{"compound": "AlGaSe2Te", "space_group": "R3m, no. 160", "method": "r²SCAN+D3(BJ)", "volume per atom [Å³/atom]": 24.9}
{"compound": "Co4Ni4N", "space_group": "I4/mmm, no. 139", "system": "periodic 1/1 multilayer", "method": "PBEsol", "crystal density [g cm⁻³]": 8.991, "mean nearest-neighbour distance [angstrom]": 1.988, "a [angstrom]": 4.987, "c [angstrom]": 7.196, "mean Co NN distance [angstrom]": 1.834, "mean Ni NN distance [angstrom]": 2.180}
{"compound": "ScNi4Zn", "space_group": "F-43m, no. 216", "method": "r²SCAN", "density of states within about 0.4 eV of the Fermi energy [states/eV per atom]": 0.697}
{"compound": "Mo2W2Ir2PtAg", "space_group": "Pm, no. 6", "system": "periodic 2/2 multilayer", "method": "r²SCAN", "volume per atom [Å³/atom]": 15.2}